[transition-state theory on r2SCAN+rVV10] one Mn atom adsorbed on the Ru(0001) slab with an applied equibiaxial tensile strain of 3% (remark: not checked against measurements; the program warned about an electronic state): adatom hop rate per path along the easy diffusion direction at 25 °C = 7.3e+08 s⁻¹, adatom hop rate per path along the easy diffusion direction at 100 °C = 3.7e+09 s⁻¹, adatom hop rate per path along the easy diffusion direction at 250 °C = 2.4e+10 s⁻¹, adatom hop rate per path along the easy diffusion direction at 400 °C = 6.8e+10 s⁻¹
[PBEsol at r2SCAN's lattice] zinc-blende GaAs in F-43m, C on As's site next to Si on Ga's site, charge 0, C3v symmetry, local vibrational mode: the 2nd highest of 4, 2-fold degenerate: harmonic wavenumber for a supercell of 64 lattice sites with single-k-point sampling = 524 cm⁻¹